{"formula": "C4 Ni1 Sc3", "sg": "Immm", "xc": "BEEF-vdW", "net magnetic moment [μB per atom]": 0.00}
{"formula": "Bi1 O1 S2 Y1", "sg": "P4/nmm", "xc": "r2SCAN+rVV10", "mean electron effective mass [electron masses]": 0.20}
{"formula": "Ga1 Ge1 Pt1", "sg": "P4/nmm", "xc": "DFT (r2SCAN)", "formation energy [eV per atom]": -0.47}
{"formula": "Lu2Al", "sg": "I4/mcm", "xc": "r2SCAN+rVV10", "volume [Å³ per atom]": 25.3}